Simulation summary

An N atom (bonded to C and N, and to Ru of the surface) of intact adsorbed 1,2,4-triazole on adsorbate-free Ru(0001) (adsorbed at a surface density of 0.99 × 10¹⁴ per cm²) was studied in PBEsol ΔSCF on r2SCAN+rVV10 geometries (remark: its lab check passed, but had no case like this), where its Fermi-referenced N 1s XPS binding energy calibrated to a single measured peak equals 399.02 eV. Within HSE06 ΔSCF on r2SCAN+rVV10 geometries, a surface N atom (bonded to 2 Si, and to Hf of the adsorbate; 1.5 Å below the adsorbate-free surface's top heavy atom) beside the adsorbed product of the step N-HfCl3* + NH3 → N-HfCl2(NH2)* + HCl (earlier: HfCl4 binds at N-H and loses Cl as HCl) on β-Si3N4(0001) with 6.0 NH2 and 6.0 NH per nm² (coverage 0.67 per nm²) (remark: its lab check passed, but had no case like this; the product may have lower forms) is found to have a binding energy E_b of the nitrogen 1s level with respect to the vacuum level of the surface without adsorbates (calibrated to one measured line) of 399.82 eV and a ΔE_B(N 1s) relative to the substrate line of -0.62 eV. An N atom (in C7H20HfN3; bonded to H, C and Hf; accepting an H bond from O) of the adsorbed product of the step O-Hf(NEtMe)3* + MeNH2 → O-Hf(NHMe)(NEtMe)2* + HNEtMe (earlier: Hf(NEtMe)4 binds at O-H and loses NEtMe as HNEtMe) on α-cristobalite SiO2(101) with 4.9 single silanols per nm² (coverage 0.61 per nm²) was studied in r2SCAN ΔSCF on r2SCAN+rVV10 geometries (remark: its lab check passed, but had no case like this; the product may have lower forms), where its binding energy E_b of the nitrogen 1s level with respect to the vacuum level of the surface without adsorbates (calibrated to one measured line) equals 403.31 eV. A surface N atom (bonded to 2 H and Al, and to Mo of the adsorbate; accepting an H bond from N, donating 2 H bonds to N; 0.2 Å above the adsorbate-free surface's top heavy atom) beside intact adsorbed MoO2Cl2 on (0001) face of AlN with three quarters of its outermost aluminum atoms bound to NH₂ and the remainder to NH₃ (adsorbed at a surface density of 1.00 × 10¹⁴ per cm²) was studied in r2SCAN ΔSCF on r2SCAN+rVV10 geometries (remark: its lab check passed, but had no case like this; the slab has an unscreened polarization field; the slab's own field lowers the top's lines by roughly 0.55 eV against the substrate's), where its binding energy E_b of the nitrogen 1s level with respect to the vacuum level of the surface without adsorbates (calibrated to one measured line) equals 401.82 eV, its ΔE_B(N 1s) relative to the substrate line equals 1.12 eV and its initial-state contribution to the substrate-referenced nitrogen 1s binding-energy shift equals 0.82 eV.